With AM05, we obtain for CoNiV4Se8 (cobalt nickel vanadium selenide) (P-1, no. 2) (remark: doubtful: it includes the strain energy of another functional's geometry) a ΔH_mix relative to NiV2Se4 (C2/m) and CoV2Se4 (C2/m) of -0.355 meV atom⁻¹.